DFT results

Task: estimate the r²SCAN+rVV10 result for a shorted capacitor of wurtzite ZnO (0001) between Ta-ended TaN(111) electrodes (8 cation planes thick, rock-salt TaN strained to fit the film, single domain) (remark: not checked against measurements; an interface reacted; sensitive to the k-mesh; carriers spilled into the film in r2SCAN+rVV10, so barriers and fields reflect a pinned band edge, not the interface).
Answer: out-of-plane electric field in the film (negative if it opposes the polarization) 0.0 MV/cm